Calculations on interstitial O in cubic Dy$_2$O$_3$ with hybrid DFT (HSE06) (remark: further charges may be stable; 4f levels left out) yield a (0/+) level relative to the valence band maximum of 0.62 eV, a (0/+) level's depth below the conduction band minimum of 4.87 eV, a (2-/0) level relative to the valence band maximum of 1.94 eV and a (2-/0) level's depth below the conduction band minimum of 3.55 eV.
With r2SCAN with HSE06 band edges, we obtain for interstitial Cu in sulvanite (VCu$_3$S$_4$) (at the allowed chemical potentials that minimize its formation energy) a defect formation energy with E$_F$ halfway between the VBM and CBM of 0.74 eV.
Calculations on CrMnF$_4$(100) surface in P2$_1$/c, No. 14 (F-terminated, with Mn beneath, from the bulk band edges) with r2SCAN+U yield an electron affinity of 2.38 eV.
With r2SCAN with HSE06 band edges, we obtain for a H interstitial defect in chalcopyrite AlCuS$_2$ (at the allowed chemical potentials that minimize its formation energy) (remark: further charges may be stable) a defect formation energy with E$_F$ halfway between the VBM and CBM of 1.86 eV.
Calculations on Zr replacing La in m-VLaO$_4$ with r2SCAN with HSE06 band edges (remark: further charges may be stable) yield an emission FWHM at room temperature for hole capture in charge state 0 of 0.71 eV.
Calculations on a chemically disordered alloy of (Ag$_x$Cu$_{1-x}$)$_2$CdGeS$_4$ (x = 0.375) in Pmn2$_1$, No. 31 with hybrid DFT (HSE06) yield a calculated bandgap of 1.62 eV.
Calculations on ScF$_3$(10$\bar{1}$0) surface in P6/mmm, No. 191 (terminated by a half-occupied layer of ScF, with 2 F beneath, from the bulk band edges) with hybrid DFT (HSE06) yield a valence band maximum below the vacuum level of 12.00 eV.
Calculations on Sn$_2$CrF$_6$ in P$\bar{1}$, No. 2 with hybrid DFT (HSE06) yield a calculated band gap of the monolayer of 3.52 eV.